DFT results

amorphous phase of In-Ga-Zn-O with 1:2:1 cation stoichiometry, Ga atom (bonded to 4 O at 1.84 to 1.89 Å), quenched, defect-free, sample ID 4; r²SCAN with semicore states (remark: such values missed their lab check; a learned potential made the glass); ⁷¹Ga quadrupolar coupling constant C_Q -18.0 MHz
amorphous phase of In-Ga-Zn-O with 1:3:6 cation stoichiometry, Ga atom (neighbours O at 1.83, 1.83 and 1.86 Å; H at 1.63 Å; nearest metal Zn at 3.02 Å; 1.63 Å from the defect) at an O vacancy holding one H (charge +1; as H on metal; the missing O was bonded to 1 Ga and 2 Zn; nearest metals Ga at 1.8 Å, Zn at 1.9 Å, Zn at 2.3 Å, Zn at 2.6 Å and Ga at 3.3 Å); DFT (r2SCAN) (remark: such values missed their lab check; a learned potential made the glass); ⁷¹Ga quadrupolar coupling constant C_Q -7.7 MHz; η_Q 0.40